## SiSeS (space group I2_12_12_1, orthorhombic)
DFT-HSE06 results
net magnetization: 0.00 μ_B/atom

## Ti3Ni4Sb4 (space group I-42m)
DFT-r2SCAN results
net magnetization: 0.00 μ_B/atom

## CsInF4 (space group P4/mbm)
DFT-r2SCAN results
net magnetization: 0.00 μ_B/atom

## K2Li12S7 (space group P-6)
DFT-r2SCAN results
net magnetization: 0.00 μ_B/atom

## YbClF (space group P4/nmm)
DFT-r2SCAN results
net magnetization: 0.00 μ_B/atom

## Cs3LiAg2Te3 (space group P3m1)
DFT-r2SCAN results
net magnetization: 0.00 μ_B/atom

## PbTeO3 (space group P21/m)
r²SCAN+rVV10 results
net magnetization: 0.00 μ_B/atom

## LuY2IrI3 (space group P21/m)
r²SCAN+rVV10 results
net magnetization: 0.00 μ_B/atom

## PoSe2 (space group Pnnm)
r²SCAN+rVV10 results
net magnetization: 0.00 μ_B/atom

## NaLi3Au2In2 (space group P-4m2)
DFT-r2SCAN results
net magnetization: 0.00 μ_B/atom

## Na2ZnBr4 (space group Pc, monoclinic)
r²SCAN+rVV10 results
net magnetization: 0.00 μ_B/atom

## Na3MnO4F2 (space group C2, monoclinic)
r²SCAN+rVV10 results
net magnetization: 0.00 μ_B/atom

## NH4GeBr3 (space group R3, rhombohedral)
r²SCAN+rVV10 results
net magnetization: 0.00 μ_B/atom

## Ba2ZnCl6 (space group P-3)
r²SCAN+rVV10 results
net magnetization: 0.00 μ_B/atom

## CaPbTi2O6 (space group Amm2, orthorhombic)
DFT-r2SCAN results
net magnetization: 0.00 μ_B/atom

## Rb2BrF3 (space group C2/m, monoclinic)
r²SCAN+rVV10 results
net magnetization: 0.00 μ_B/atom

## AgBiTi2O6 (space group R3)
DFT-HSE06 results
net magnetization: 0.00 μ_B/atom

## HfPtGe (space group Pnma)
DFT-r2SCAN results
net magnetization: 0.00 μ_B/atom

## GeI2 (germanium diiodide) (space group P6_3/mmc, hexagonal)
r²SCAN+D4 results
net magnetization: 0.00 μ_B/atom

## phosgenite-type lead bromocarbonate
r²SCAN+rVV10 results
net magnetization: 0.00 μ_B/atom

## PdSO3 (space group P21/m)
optB86b-vdW results
net magnetization: 0.00 μ_B/atom

## YInTeO6 (space group P321)
DFT-r2SCAN results
net magnetization: 0.00 μ_B/atom

## SrMgGa3 (space group I-4m2, tetragonal)
DFT-r2SCAN results
net magnetization: 0.00 μ_B/atom

## K2Cr2O7 (space group C2/m)
DFT-r2SCAN results
net magnetization: 0.00 μ_B/atom

## CsRh2PbBi (space group P4/nmm)
DFT-r2SCAN results
net magnetization: 0.00 μ_B/atom

## LaIrSi (space group P213)
DFT-r2SCAN results
net magnetization: 0.00 μ_B/atom

## LiSbS2 (space group P2_1/m, monoclinic)
r²SCAN+rVV10 results
net magnetization: 0.00 μ_B/atom

## Mg2V3CN4 (space group R-3m, rhombohedral)
DFT-r2SCAN results
remark: the magnetic order is undecided
net magnetization: 0.11 μ_B/atom

## ReGa2Al (space group P4_2/mnm, tetragonal)
DFT-r2SCAN results
net magnetization: 0.00 μ_B/atom

## Na2TmTl5 (space group P4/mmm, tetragonal)
DFT-r2SCAN results
remark: 4f moments left out
net magnetization: 0.00 μ_B/atom

## KSnAsS (space group P3m1, trigonal)
DFT-r2SCAN results
net magnetization: 0.00 μ_B/atom

## CaFeO2 (space group P-421m)
DFT-r2SCAN results
net magnetization: 0.00 μ_B/atom